When an O vacancy near the interface of monoclinic HfO2(001) on amorphous SiO2 (3.5 Å into the monoclinic HfO2 from interface 2, at a site bonded to 3 Hf) is calculated with HSE06 hybrid DFT (remark: one site in one model; a nearby site is lower; a lower state of another sort isn't counted; this method missed its lab check), the optical level for charge +1 to 0, above the valence-band maximum of monoclinic HfO2 is 5.12 eV, the Franck-Condon shift in the final state of the +1 → 0 charge transition is 1.07 eV, the optical level for charge 0 to +1, above the valence-band maximum of monoclinic HfO2 is 2.90 eV, the Franck-Condon shift in the final state of the 0 → +1 charge transition is 1.16 eV and the mass-weighted structural difference between the equilibrium geometries in charge states +1 and 0 is 4.1 amu^½ Å.